DFT results

Formula	Symmetry	Functional	Remark	ΔH_mix relative to GaAlNAs (P3m1) and GaBNAs (P3m1) [meV atom⁻¹]
Ga2AlBN2As2	Pm	PET-OMat-S (machine-learned potential)	-	42.65
Ga4Al3BN4As4	P3m1	PBE	doubtful: it includes the strain energy of another functional's geometry	33.41